Crystal	System	Method	Remark	Binding energy E_b of the rhodium 3d5/2 level with respect to the Fermi energy after calibration to one experimental line [eV]	ΔBE(Rh 3d5/2) vs. the substrate peak [eV]
clean Rh(111)	surface Rh atom (bonded to H and 9 Rh; level with the adsorbate-free surface's top heavy atom; one of 4 alike) beside reacted SiH3 (split into SiH (on Rh) and 2 × H (on Rh)), surface coverage 1.01 nm⁻²	PBEsol ΔSCF on r2SCAN+rVV10 geometries	its lab check passed, but had no case like this; other products may be lower	306.80	-0.41